First-principles data

[r2SCAN+rVV10] Al4Sb3As (P-43m), La on Al's site, an ordered alloy: La–As nearest-neighbour bond length for charge +1 = 2.83 Å, magnitude of the La displacement from its lattice site for defect charge +1 = 1.08 Å, La–As nearest-neighbour bond length for charge 0 = 2.84 Å, magnitude of the La displacement from its lattice site for defect charge 0 = 1.16 Å